{"compound": "AlMg₄Zn₂", "space_group": "R3̄m, #166", "method": "r²SCAN", "plasma frequency [eV]": 6.65, "rms band velocity at the Fermi level [×10⁵ m/s]": 9.71, "electrical resistivity times electron MFP [×10⁻¹⁶ Ω m²]": 11.3, "minimum unscreened plasma frequency [eV]": 6.28, "ħω_p (max) [eV]": 6.83, "ρ × λ (best axis) [×10⁻¹⁶ Ω m²]": 10.7}
{"compound": "AsCu₃F₁₂Tl₂", "space_group": "R3̄m, #166", "method": "r2SCAN+U+rVV10", "plasma frequency [eV]": 0.53, "rms band velocity at the Fermi level [×10⁵ m/s]": 0.62, "electrical resistivity times electron MFP [×10⁻¹⁶ Ω m²]": 123, "minimum unscreened plasma frequency [eV]": 0.06, "ħω_p (max) [eV]": 0.65, "ρ × λ (best axis) [×10⁻¹⁶ Ω m²]": 82.5}
{"compound": "Sc3PtAl3Sn2", "space_group": "P-62m", "method": "r²SCAN", "plasma frequency [eV]": 3.22, "rms band velocity at the Fermi level [×10⁵ m/s]": 3.75, "electrical resistivity times electron MFP [×10⁻¹⁶ Ω m²]": 20.1, "minimum unscreened plasma frequency [eV]": 2.64, "ħω_p (max) [eV]": 3.47, "ρ × λ (best axis) [×10⁻¹⁶ Ω m²]": 17.7}
{"compound": "CeNiSi₂", "space_group": "Cmcm, #63", "method": "r²SCAN", "plasma frequency [eV]": 1.83, "rms band velocity at the Fermi level [×10⁵ m/s]": 1.43, "electrical resistivity times electron MFP [×10⁻¹⁶ Ω m²]": 27.0, "minimum unscreened plasma frequency [eV]": 1.36, "ħω_p (max) [eV]": 2.14, "ρ × λ (best axis) [×10⁻¹⁶ Ω m²]": 20.5}